single Ti adatom on 3%-biaxially-tensile-strained monolayer MoS₂
functional: r2SCAN+rVV10
remark: functionals disagree on its spin
shortest adatom–S bond length at the global-minimum site: 2.35 angstrom
Δz from the clean surface's topmost atom, at the most stable binding site: 1.40 angstrom
Bader charge in the most favourable adsorption site: 1.25 e
absolute Hirshfeld spin moment of the adatom at its most stable site: 2.00 μB

single Cu adatom on 1.5%-biaxially-tensile-strained monolayer WS₂
functional: r2SCAN+rVV10
shortest adatom–S bond length at the global-minimum site: 2.26 angstrom
Δz from the clean surface's topmost atom, at the most stable binding site: 1.26 angstrom
Bader charge in the most favourable adsorption site: 0.36 e
absolute Hirshfeld spin moment of the adatom at its most stable site: 0.38 μB